Computed values

crystal, symmetry, system, functional, remark, electron affinity [eV]
ordered CdS0.75Te0.25, #160, "(11-20)-oriented surface, 6.3 Å film", HISS+SOC, -, 3.63
In3SeF7, #156, "free-standing 2D crystal, 1 layer", rVV10, doubtful, 4.88
Cd2Pb2S3Te, #8, "(010)-oriented surface, 4.1 Å film", HSE, -, 2.60
Pt3TeSe5, R3, "sheet, 1 layer", r²SCAN+D3(BJ), doubtful, 4.47
AlHg2AgSe4, #121, "(100)-oriented surface, 6.0 Å film", rMS-RPBEl, -, 3.83
GaHgTeI, -, "Cd at the Ga position (Cd_Ga) in a sheet, 1 in 9", HSE, doubtful, 5.10
Ga3TeSeS, -, "Al at the Ga position (Al_Ga) (next to 1 Ga, 1 S and 2 Te) in a sheet, 5.56% Al", HISS, "doubtful: the k-mesh, or the interpolation on it, may be too coarse", 3.33
ordered CuTe0.5Se1.5, #9, "(010)-oriented surface, 5.7 Å film", TM, -, 4.66
Ca2NbN3, C2/c, "(001) surface, 5.3 Å film", GGA-PBEsol, -, 1.69
KICl2, #15, "(001)-oriented surface, 8.7 Å film", SG4, -, 3.68
CeCs2I6, #225, "(111)-oriented surface, 20.3 Å film", HSEsol, -, 4.51
TaOI2, #12, "free-standing 2D crystal, 1 layer", r²SCAN+D3(BJ), -, 4.04
PdCsTe, #12, "(010)-oriented surface, 9.1 Å film", LDA, -, 4.06
Ga3InN3As, #8, "(010)-oriented surface, 7.0 Å film", HISS, -, 3.94
BiYO2I2, -, free-standing 2D crystal, LDA, doubtful, 4.68
ScLuO3, #62, "(100)-oriented surface, 8.4 Å film", TM, -, 2.88